Calculated properties

CrNi2Pd (P4/mmm, tetragonal) by r2SCAN meta-GGA → μ_Ni 0.42 μ_B, μ_Pd 0.10 μ_B
CeTcIrSi2 (I-4m2) by r2SCAN meta-GGA → average Bader volume of Ce 19.2 Å3, average Bader volume of Tc 18.2 Å3, average Bader volume of Ir 22.2 Å3, average Bader volume of Si 13.7 Å3
NpO6PuSr2 (P21/c, monoclinic) by r2SCAN+U → hull distance 21 meV atom⁻¹, mass per unit volume 7.89 g/cm3
Ga2Ni7Sc3 (R-3m, rhombohedral) by r2SCAN meta-GGA → average partial charge on scandium by Bader partitioning 1.57 e, average partial charge on nickel by Bader partitioning -0.65 e, average partial charge on gallium by Bader partitioning -0.07 e